Calculated properties

rhombohedral diantimony tritelluride, Ni interstitial; r2SCAN+rVV10; net atomic charge of Ni from Bader analysis, defect charge state 0: -0.05 e